Simulation summary

## Lu4SbSe3 (space group I4/mmm)
MACE-MPA-0 (machine-learned potential) results
G_Hill: 35.77 GPa
E_VRH: 93.09 GPa
C11: 188.9 GPa
C12: 20.23 GPa
C13: 23.65 GPa
C33: 190.5 GPa

## SnPtS4 (space group P-4m2), +3% [001] uniaxial strain, lateral dimensions fixed
DFT-HSE06 results
mean nearest-neighbour distance: 2.443 Å
shortest Pt–X distance (X in the first shell): 2.383 Å
longest Pt–X distance (X = first-shell neighbor): 2.393 Å

## magnesium monosulfide (MgS) (space group P63mc), initial space group P63mc
r²SCAN-L results
E_form: -1.6 eV atom⁻¹
lab value: MgS (Fm-3m): formation enthalpy -346 kJ/mol (298.15 K)

## VMnCo6 (space group P-6m2)
HISS results
calculated band gap: 0.0 eV

## AuCd-type NbPt
OFR2 results
volume per atom: 16 Å³ per atom

## palmierite-type strontium orthovanadate, (10-10)-plane biaxial strain: +2%
DFT-HSE06 results
calculated band gap: 5.3 eV
lab value: unstrained Sr3V2O8 (rhombohedral, R-3m): optical gap 3.85 eV (fundamental absorption boundary, optical absorption)

## Ta2MnIn (space group P4/mmm)
PET-OMat-S (machine-learned potential) results
lowest optical-branch frequency at the BZ center (negative for an imaginary mode): 68.94 cm⁻¹

## La4Pt3Au (space group Pmm2)
PET-OMat-S (machine-learned potential) results
volume per atom: 26 Å³ per atom